{"formula": "B replacing Si at the coincidence interface between Si-terminated CoSi2(111) and Si-terminated 3C-SiC(111)", "case": "area per solute 1.10 nm², supercell with 9:13 surface cells, rotation angle 13.9°, in-plane strains in SiC of 1.5% and 1.5%", "xc": "r2SCAN meta-GGA", "remark": "this method missed its lab check; an idealized interface, with no sites tried inside the SiC", "Rice-Wang ΔW_sep per solute, solute retained on the cleaved CoSi2 surface (< 0 embrittling) [eV]": 0.23, "areal change in work of separation caused by the solute (negative if embrittling), solute on the CoSi2 fracture surface [J/m2]": 0.03}
{"formula": "non-crystalline Ta2O5 with 4.7 surface OH groups per square nanometer", "case": "reaction O-H* + Hf(NMe2)4 → O-Hf(NMe2)3* + HNMe2 (Hf(NMe2)4 = tetrakis(dimethylamido)hafnium) at a full inhibitor layer of ethanol (bound by EtOH + OH* → C2H5O* + H2O; 4.7 per nm²), less one molecule per cell,, 1.27 nm² supercell, gas pressure 10 Pa", "xc": "transition-state theory on r2SCAN+rVV10", "remark": "not checked against measurements; an upper limit; one patch of a glass that a learned potential made; the slab has a lower form; with estimated vibrations", "decadic logarithm of the reaction probability per incident molecule at 250 °C": 0.0}
{"formula": "Ge dangling bond with three Ge back-bonds in the near-interface region of Ge(001) covered by Al2O3", "case": "0.7 Å into the Ge from interface 1, the upper (001) face of Ge against Al2O3, total charge 0, reaction: Ge• + H2O → Ge-OH + H", "xc": "HISS", "remark": "one path at one site in one model; the released atom ends up bonded, not free; not checked against measurements", "barrier height for the reverse reaction [eV]": 0.80}
{"formula": "gaseous BMe2(AsH3)", "case": "name: (arsine)dimethylboron", "xc": "ωB97M-V//ωB97X-D3(BJ)", "arsenic 4p content of the orbital containing the added electron in the rearranged negative ion [%]": 73, "boron 2p content of the orbital containing the added electron in the rearranged negative ion [%]": 10, "carbon 2p content of the orbital containing the added electron in the rearranged negative ion [%]": 6, "hydrogen 1s content of the orbital containing the added electron in the rearranged negative ion [%]": 6, "spatial extent (rms radius) of the excess-electron orbital in the anion at its rearranged geometry [Å]": 1.9}